First-principles data

## CoFe6MnB4 (space group Cmm2)
DFT-r2SCAN results
density of states within about 0.4 eV of the Fermi level: 0.469 states/eV per atom
spin polarisation near the Fermi level: -34.83 %
largest spin moment on one atom: 2.829 μB

## Zn12Ag3Ti (space group P4/mmm), neutral vacancy on the silver sublattice (site 2 of 2), supercell size: 32 atoms
DFT-HSE06 results
density of states within about 0.4 eV of the Fermi level: 0.276 states/eV per atom

## Ti8N3O (space group C2/m), neutral Ti interstitial, 36-atom cell
DFT-PBEsol results
density of states within about 0.4 eV of the Fermi level: 0.698 states/eV per atom

## Sn2Ni3CuSb (space group Cm)
vdW-DF2 results
density of states within about 0.4 eV of the Fermi level: 0.456 states/eV per atom